DFT results

With dielectric-dependent range-separated hybrid r2SCAN, we obtain for arsenic-doped phosphorene, arsenic on the phosphorus site, free-standing monolayer a stable charge state at midgap Fermi level of 0.00 e and an only thermodynamically stable charge state of 0.00 e.
Calculations on vanadium on W's site in free-standing monolayer 2H-WSe$_{2}$ with HSE06 yield a stable charge state at midgap Fermi level of -1 e, a highest stable charge state of 0.00 e and a minimum stable charge state of -1 e.
With rev-vdW-DF2, we obtain for N interstitial inside the layer of free-standing monolayer 2H-MoSe$_{2}$ a stable charge state at midgap Fermi level of 0.00 e.
Calculations on an adatom of Cl on free-standing monolayer h-BN with dielectric-dependent range-separated hybrid r2SCAN yield a stable charge state at midgap Fermi level of -1 e, a highest stable charge state of 1 e and a minimum stable charge state of -1 e.
With HSE06, we obtain for Ti_ad on free-standing ML β-Sb a stable charge state at midgap Fermi level of 0.00 e, a highest stable charge state of 1 e and a minimum stable charge state of -1 e.
Calculations on Mo on W's site in free-standing monolayer WSSe (Janus 2H) with r2SCAN+rVV10 yield a stable charge state at midgap Fermi level of 0.00 e.
With HSE06, we obtain for substrate-free 1L 2H-MoTe$_{2}$ with one Al adatom a stable charge state at midgap Fermi level of 1 e, a highest stable charge state of 1 e and a minimum stable charge state of -1 e.
With HSE06, we obtain for substrate-free 1L 2H-WTe$_{2}$ with one W adatom a stable charge state at midgap Fermi level of 0.00 e, a highest stable charge state of 1 e and a minimum stable charge state of 0.00 e.
With r2SCAN+rVV10, we obtain for O on Se's site in free-standing monolayer GaSe a stable charge state at midgap Fermi level of 0.00 e.
With rev-vdW-DF2, we obtain for Sn-site Sb in free-standing SnO single layer (remark: a further charge may be stable) a stable charge state at midgap Fermi level of 1 e.
With HSE06, we obtain for Cd_Sn point defect in suspended monolayer 1T-SnS$_{2}$ a stable charge state at midgap Fermi level of 0.00 e, a highest stable charge state of 1 e and a minimum stable charge state of -2 e.
Calculations on B_S point defect in suspended monolayer 1T-HfS$_{2}$ with dielectric-dependent range-separated hybrid r2SCAN (remark: a further charge may be stable) yield a stable charge state at midgap Fermi level of 1 e, a highest stable charge state of 2 e and a minimum stable charge state of -2 e.
Calculations on Pt_Mo defect in a free-standing 2H-MoS$_{2}$ monolayer with dielectric-dependent range-separated hybrid r2SCAN yield a stable charge state at midgap Fermi level of 0.00 e, a highest stable charge state of 1 e and a minimum stable charge state of -1 e.
With r2SCAN+rVV10, we obtain for a vacancy of Pd in free-standing monolayer PdSe2 (pentagonal) a stable charge state at midgap Fermi level of 0.00 e.
Calculations on substrate-free 1L 2H-WS$_{2}$ with one Li adatom with rev-vdW-DF2 yield a stable charge state at midgap Fermi level of 1 e.
With HSE06, we obtain for O_Se point defect in suspended monolayer 1T-PtSe$_{2}$ a stable charge state at midgap Fermi level of 0.00 e and an only thermodynamically stable charge state of 0.00 e.